O vacancy near the interface of monoclinic-phase HfO2(001) on an amorphous SiO2 layer, within monoclinic HfO2, 0.5 Å away from interface no. 2 by HISS (remark: one site in one model; the same calculation in HSE06 missed its lab check) -> Et − EV (0/-1, m-HfO2) 5.88 eV, Et − EV (-1/-2, m-HfO2) 6.49 eV